[linear response in PBEsol] La3Pd2Al7 intermetallic (space group #166): electron-phonon coupling constant λ = 0.47
[linear response in PBEsol] Zr5Os intermetallic (space group #12): electron-phonon coupling constant λ = 0.87
[linear response in r²SCAN] barium niobium oxide (Ba2Nb5O9) (space group #123): electron-phonon coupling constant λ = 0.21
[linear response in PBEsol] B2 MgTl (space group Pm-3m): electron-phonon coupling constant λ = 0.71
[linear response in PBEsol] yttrium magnesium palladium arsenide (YMgPd2As2) (space group #194): electron-phonon coupling constant λ = 0.77
[linear response in PBEsol] ScAl7 (space group Fm-3m): electron-phonon coupling constant λ = 0.55
[linear response in PBEsol] MgTl3 (space group Pm-3m): electron-phonon coupling constant λ = 1.17
[linear response in PBEsol] CaCuH (space group Cmcm): electron-phonon coupling constant λ = 0.38
[linear response in PBEsol] SrCu2 intermetallic (space group #141): electron-phonon coupling constant λ = 0.20
[linear response in PBEsol] SrAcTl2 intermetallic (space group #225): electron-phonon coupling constant λ = 0.78
[linear response in PBEsol] Lu2NiPd (space group P4/mmm): electron-phonon coupling constant λ = 0.28
[linear response in PBEsol] scandium beryllium boride (ScBeB) (space group #187): electron-phonon coupling constant λ = 0.72
[linear response in PBEsol] scandium thallium nitride (Sc3TlN) (space group #221): electron-phonon coupling constant λ = 0.16
[linear response in PBEsol] Li2BaGe2 (space group I4/mmm): electron-phonon coupling constant λ = 0.61
[linear response in PBEsol] HfTaSe (space group P4/nmm): electron-phonon coupling constant λ = 0.48
[linear response in PBEsol] IrZn2 intermetallic (space group #123): electron-phonon coupling constant λ = 0.22
[linear response in PBEsol] SrRhIr (space group Imma): electron-phonon coupling constant λ = 2.15
[linear response in PBEsol] Zr4BSe3 (space group #160): electron-phonon coupling constant λ = 0.38
[linear response in PBEsol] barium ruthenium antimonide (BaRu2Sb2) (space group #139): electron-phonon coupling constant λ = 0.18
[linear response in PBEsol] Ti3Nb3HgIn (space group P4mm): electron-phonon coupling constant λ = 0.43
[linear response in PBEsol] LiZr2MoIn2 intermetallic (space group #123): electron-phonon coupling constant λ = 0.85
[linear response in PBEsol] YScMg2 intermetallic (space group #225): electron-phonon coupling constant λ = 0.34
[linear response in PBEsol] Tc2BeSi2 (space group I4/mmm): electron-phonon coupling constant λ = 1.64
[linear response in r²SCAN] platinum copper silicide (PtCuSi) (space group #62): electron-phonon coupling constant λ = 0.46